{"compound": "ordered Na₀.₅Li₀.₅SbF₆", "space_group": "R3̄m, #166", "method": "DFT (PBEsol)", "remark": "doubtful", "hole effective mass (harmonic mean over directions) [m_e]": 4.264}
{"compound": "ordered GaTe₀.₅Se₀.₂₅S₀.₂₅", "space_group": "P3m1, #156", "method": "DFT (LDA)", "hole effective mass (harmonic mean over directions) [m_e]": 0.259}